Calculated properties

## the reaction RhCp(CO)2* + O* → Rh(CO)2* + cyclo[CH(O)CHCHCHCH]* on Rh(100)
harmonic transition-state theory on r2SCAN+rVV10//rev-vdW-DF2 results
remark: the same calculation in rev-vdW-DF2 missed its lab check on barriers; the path's real top is probably higher; only an estimate, as no saddle converged
log10 of the site-normalized backward rate constant in s⁻¹ at unit coverages, 300 °C: 3.9

## the reaction Ru(cymene)(chd)* + O* → Ru(cyclo[CH2CHCHCHCHCH])(cymene)* + OH* on Ru(0001), chd: 1,3-cyclohexadiene, cymene: p-cymene
harmonic transition-state theory on optB88-vdW//rev-vdW-DF2 results
remark: the same calculation in rev-vdW-DF2 missed its lab check on barriers; an adsorbate's ring lies on the surface, and has nearly left its metal
log10 of the site-normalized backward rate constant in s⁻¹ at unit coverages, 300 °C: -16.5

## dissociation of adsorbed Al(C2H5)3I into adsorbed Al(C2H5)2I and C2H5 on the (101) surface of θ-CuAl2, Al/Cu-terminated
harmonic transition-state theory on RPBE//rev-vdW-DF2 results
remark: a bond is so stretched that an adsorbate may be little more than its pieces; the surface itself rearranges; the barrier may be too low, as DFT didn't follow the whole path
log10 of the site-normalized backward rate constant in s⁻¹ at unit coverages, 300 °C: -0.2

## Si2H6* → SiH3SiH2* + H* on Si-terminated CoSi2(111) with 2.7 Cp nm⁻² preadsorbed, cell cross-section 1.49 nm^2
harmonic transition-state theory on rev-vdW-DF2 results
remark: this method missed its lab check on clean surfaces' barriers; the layer rearranges into a higher form than its reference, and a lower one may exist; the barrier may be far too high, as the path may not begin at the reactant's lowest pose; the search may have missed a lower arrangement of the layer; DFT didn't follow the whole path
log10 of the site-normalized backward rate constant in s⁻¹ at unit coverages, 300 °C: 2.0

## reaction Si3H8* → SiH3SiH2* + SiH3* on Co/Si-terminated CoSi(100) precovered with 1.9 (EtCp) per nm², cell cross-section 1.56 nm^2
harmonic transition-state theory on r2SCAN+rVV10//rev-vdW-DF2 results
remark: the same calculation in rev-vdW-DF2 missed its lab check on clean surfaces' barriers; the slab's lower magnetic state isn't used
log10 of the site-normalized backward rate constant in s⁻¹ at unit coverages, 300 °C: -1.7
log10 γ (reaction probability per gas-phase collision with the surface, no blocking by the layer, 300 °C): 0.0

## Hf(HBr)(NH2)Br2* formation from Hf(NH3)Br3* on Hf/N-terminated HfN(100)
harmonic transition-state theory on r2SCAN+rVV10//rev-vdW-DF2 results
remark: the same calculation in rev-vdW-DF2 missed its lab check on barriers; a structure isn't fully relaxed; a bond is so stretched that an adsorbate may be little more than its pieces
log10(k_−1/s⁻¹), reverse step, T = 300 °C: 6.4

## decomposition of surface-bound NH3 to surface-bound NH2 and H on Ir(211) with 9.1 coadsorbed NH per nm², cell cross-section 1.09 nm^2
harmonic transition-state theory on RPBE//rev-vdW-DF2 results
remark: the layer rearranges into a higher form than its reference, and a lower one may exist
log10 of the site-normalized backward rate constant in s⁻¹ at unit coverages, 300 °C: 6.3

## bimolecular surface reaction of Al(CH3)3 and MoO2I2 adsorbates to Al(CH3)3I and MoO2I adsorbates on the (111) face of molybdenum
harmonic transition-state theory on optB88-vdW//rev-vdW-DF2 results
remark: the same calculation in rev-vdW-DF2 missed its lab check on barriers; a pose with a barely broken bond is lower; the barrier may be far too high, as the path may not begin at the reactant's lowest pose; only an estimate, as no saddle converged; further bonds break past the saddle
log10 of the site-normalized backward rate constant in s⁻¹ at unit coverages, 300 °C: -0.1

## reaction Ni(cyclo[C(CHCH3)CHCHCHCH])* → Ni* + cyclo[C(CHCH3)CHCHCHCH]* on Ni/Si-terminated NiSi(010) (axes b < a < c)
harmonic transition-state theory on r2SCAN+rVV10//rev-vdW-DF2 results
remark: the same calculation in rev-vdW-DF2 missed its lab check on barriers; the barrier may be far too high, as the path may not begin at the reactant's lowest pose; the path may not begin at the reactant's pose
log10 of the site-normalized backward rate constant in s⁻¹ at unit coverages, 300 °C: 0.5

## reaction Co(tmeda)Cl2* + O* → Co(CH3N(CH3)CH2CHN(CH3)CH3)Cl2* + OH* on Co(0001), tmeda: tetramethylethylenediamine
harmonic transition-state theory on r2SCAN+rVV10//rev-vdW-DF2 results
remark: the same calculation in rev-vdW-DF2 missed its lab check on barriers; its magnetic state may differ from rev-vdW-DF2's; the barrier may be far too high, as the path may not begin at the reactant's lowest pose; further bonds break past the saddle
log10 of the site-normalized backward rate constant in s⁻¹ at unit coverages, 300 °C: 0.8

## decomposition of Si2H6* to SiH3SiH2* + H* over silicon-terminated Mo3Si(110) with preadsorbed iodine (5.9 atoms/nm²), cell cross-section 1.35 nm^2
harmonic transition-state theory on RPBE//rev-vdW-DF2 results
remark: getting through the layer probably has a higher barrier
log10 of the site-normalized backward rate constant in s⁻¹ at unit coverages, 300 °C: 10.7
log10 γ (reaction probability per gas-phase collision with the surface, no blocking by the layer, 300 °C): -15.7

## the reaction Rh(C2H4)2(Cp)* → Rh(cyclo[CCHCHCHCH])(C2H4)2* + H* on Al/Rh-terminated RhAl(110)
harmonic transition-state theory on rev-vdW-DF2 results
remark: this method missed its lab check on barriers; an adsorbate's ring lies on the surface, and has nearly left its metal
log10 of the site-normalized backward rate constant in s⁻¹ at unit coverages, 300 °C: -1.1